Calculated properties

According to r2SCAN+rVV10, the polar Pca2₁ phase of Hf₀.₅Zr₀.₅O₂ with 6.25 cat.% Gd and compensating vacancies on 1.56% of O sites ((001) layer biaxially strained by 0%, one Hf₁₅Zr₁₅Gd₂O₆₃ quasirandom cell, no configurational averaging) has a mean Gd charge state from Bader partitioning, positive for electron loss of 2.20 e, a mean Hf charge state from Bader partitioning, positive for electron loss of 2.73 e, a mean Zr charge state from Bader partitioning, positive for electron loss of 2.68 e and a mean O charge state from Bader partitioning, positive for electron loss of -1.36 e. According to r2SCAN+rVV10, antipolar orthorhombic (Pbca) ZrO2 with Gd on 12.5% of the cation sites and Nb on 12.5% of the cation sites (stress-free, one quasi-random Zr24Gd4Nb4O64 cell) has a mean Gd charge state from Bader partitioning, positive for electron loss of 2.20 e, a mean Zr charge state from Bader partitioning, positive for electron loss of 2.69 e, a mean Nb charge state from Bader partitioning, positive for electron loss of 2.87 e and a mean O charge state from Bader partitioning, positive for electron loss of -1.32 e. At the r2SCAN+rVV10 level, the polar Pca2₁ phase of HfO₂ with 6.25 cat.% Gd and compensating vacancies on 1.56% of O sites ((111) layer biaxially strained by -2%, one Hf₃₀Gd₂O₆₃ quasirandom cell, no configurational averaging) shows a mean Gd charge state from Bader partitioning, positive for electron loss of 2.19 e, a mean Hf charge state from Bader partitioning, positive for electron loss of 2.72 e and a mean O charge state from Bader partitioning, positive for electron loss of -1.37 e.